DFT results

[r2SCAN+rVV10] delta-Sb₂Te, Te-site P (PTe) (6-fold site), 1 in 12: density of states within about 0.4 eV of the Fermi energy = 0.159 states/eV per atom
[r2SCAN meta-GGA] monoclinic MnCrV₃ (space group C2/c, no. 15), Mn-site Cd (Cd_Mn), 1 in 6: density of states within about 0.4 eV of the Fermi energy = 0.710 states/eV per atom